Simulation summary

At the HISS level, the vacancy–fluorine complex (V_Ga–F_O) in beta-gallium oxide (Ga site with 4 O neighbours at a mean 1.84 Å and O site with 3 Ga neighbours at a mean 1.91 Å, magnetic moment 1 μ_B at q = -1 and 0 μ_B at q = -2, metastable configuration at q = -2) (remark: this method missed its lab check) shows a (-2/-1) defect level above the top of the valence band of 2.91 eV and a (-2/-1) defect level below the bottom of the conduction band of 2.48 eV.